Computed values

According to OFR2, the neutral Ge vacancy (VGe) (site 3 of 3) in Si<sub>2</sub>CGe (Pmm2, No. 25) (pure-element reservoirs, 48-atom supercell) (remark: doubtful: it includes the strain energy of another functional's geometry) has a formation energy of 0.27 eV. At the HSE level, the neutral H vacancy (VH) in K<sub>3</sub>H<sub>2</sub>F (I4/mmm, No. 139) (pure-element reservoirs, 30-atom supercell) (remark: doubtful: it includes the strain energy of another functional's geometry) shows a formation energy of 1.17 eV.